* ThNiIn in P-62m, (10-10) surface, 6.3 Å film: r2SCAN+rVV10 (remark: doubtful: it includes the strain energy of another functional's geometry) γ_surf 1.74 J/m^2
* rhombohedral scandium trichloride in #148, 2D form, 3 layers thick: r2SCAN+D3(BJ) conduction-band effective mass 2.23 m_0
* CoNiB2 in Amm2: PBE density of states within about 0.2 eV of the Fermi energy 0.512 states/eV per atom, average vF 3.304 10⁵ m/s
* orthorhombic tritantalum pentanitride, (001) facet, 20.7 Å thick layer: PBE theoretical band-gap energy 1.23 eV
* 1T'-molybdenum(IV) telluride: r²SCAN density of states within about 0.4 eV of the Fermi energy 0.325 states/eV per atom
* La2NiSi3 in P-6m2, neutral Ni vacancy, 24-atom cell: PBE density of states within about 0.4 eV of the Fermi energy 0.569 states/eV per atom
* L21-TiNi2Al, neutral vacancy on the Ni sublattice, 32-atom supercell, elemental reference states: PBEsol E_f 1.37 eV
* monoclinic InSn in #12: revPBE cell volume per atom 28.2 A^3/atom
* TiO in P-62m, (10-10) surface, 11.6 Å film: PBE γ_surf 1.90 J/m^2
* trigonal GeSiCSn in #156: PBE cell volume per atom 19.2 A^3/atom
* WRuO4 in Cmmm, N substituting for O (next to 2 Ru and 1 W), under -2% of biaxial strain in the (010) plane ({110} on the underlying tetragonal axes), 1 in 16: PBEsol density of states within about 0.4 eV of the Fermi energy 0.454 states/eV per atom
* Al4SbAs2P in P-42m: PET-OMat-S (machine-learned potential) cell volume per atom 24.4 A^3/atom
* hexagonal Mg17La2 in #194, neutral vacancy on the La sublattice (18-fold site), La-rich limit, 38-atom supercell: LAK (remark: doubtful: it includes the strain energy of another functional's geometry) E_f 2.99 eV
* Ti3CN2 in P-3m1, neutral C vacancy, 24-atom cell, from the pure elements: r²SCAN E_f 1.47 eV
* orthorhombic HfZr3O8 in #25, neutral vacancy on the O sublattice (site 2 of 6), 24 atoms per supercell: HSE06@PBE theoretical widest band gap in the vicinity of the Fermi level 3.590 eV, theoretical highest occupied to lowest unoccupied eigenvalue gap 1.966 eV
* Sn3Si in P-4m2, neutral Sn vacancy (next to 4 Sn), 32-atom cell: PBE avg. 1NN radial relaxation around the defect (+ outward, − inward) -0.409 Å, largest displacement of a host atom 0.556 Å
* tetragonal Ta3NbSi4C8 in #119: PBE density of states within about 0.4 eV of the Fermi energy 0.515 states/eV per atom
* tetragonal zirconium trialuminide, W atom occupying a Zr lattice site, 12.5% W substitution: r²SCAN unit cell dimension a 3.972 Å, cell parameter along the c axis 17.12 Å, avg. dopant–NN distance (12 neighbors) 2.843 Å, volumetric strain based on volume per atom -2.017 %
* BaAg2HfO4 in C2/m: MACE-MPA-0 (machine-learned potential) (remark: without LO-TO splitting) maximum zone-center phonon frequency (no LO-TO splitting) 604 cm⁻¹
* monoclinic hafnium(IV) oxide in #14, (010) facet, 10.3 Å thick layer: vdW-DF-cx theoretical band-gap energy 1.52 eV; vs measured: bulk HfO2 (monoclinic, P21/c): band gap 5.7 eV
* orthorhombic Ta2WMo2 in #69: EAM (force field) lowest optical phonon frequency at Γ (imaginary shown as negative) 63.75 cm⁻¹
* triclinic Hf4Zr4C3N5 in #1, neutral vacancy on the C sublattice (next to 3 Hf and 3 Zr), 32 atoms per supercell: PBE density of states within about 0.4 eV of the Fermi energy 0.264 states/eV per atom
* monoclinic Ti3TaNi2Al6 in #10, (100) facet, 6.7 Å thick layer: SevenNet-0 (machine-learned potential) γ_surf 1.45 J/m^2
* wurtzite GaN in P63mc, neutral Ga vacancy, 36-atom cell: PBE+D3(BJ) net spin magnetic moment per cell 2.998 Bohr magnetons, maximum atom-resolved spin moment 0.582 Bohr magnetons
* MgZn5O6 in Cm, neutral O vacancy (site 6 of 6), 36-atom cell: r²SCAN avg. 1NN radial relaxation around the defect (+ outward, − inward) -0.135 Å, largest displacement of a host atom 0.223 Å
* hexagonal SrAu2 in #191, (11-20) facet, 9.6 Å thick layer: SevenNet-l3i5 (machine-learned potential) γ_surf 0.55 J/m^2
* monoclinic Ga4SnO8 in #12: PBE0@PBE theoretical widest band gap in the vicinity of the Fermi level 4.656 eV, theoretical highest occupied to lowest unoccupied eigenvalue gap 4.656 eV
* GaAl2N3 in Cm, neutral N vacancy (site 4 of 6), 24-atom cell: PBEsol avg. 1NN radial relaxation around the defect (+ outward, − inward) -0.021 Å, largest displacement of a host atom 0.030 Å
* 2H-tungsten(IV) telluride in #194, 2D form, 2 layers thick: SCAN ionization potential 4.73 eV
* Ba2PCl in R-3m, neutral Cl-on-P antisite, 28-atom cell, from the pure elements: LDA E_f -1.93 eV
* wurtzite magnesium telluride, neutral vacancy on the Mg sublattice, 36 atoms per supercell: rSCAN net spin magnetic moment per cell 2 Bohr magnetons, maximum atom-resolved spin moment 0.222 Bohr magnetons
* YAl2 in Fd-3m, Ga substituting for Al, 1 in 16: LDA (remark: doubtful: it includes the strain energy of another functional's geometry) substitution energy -0.15 eV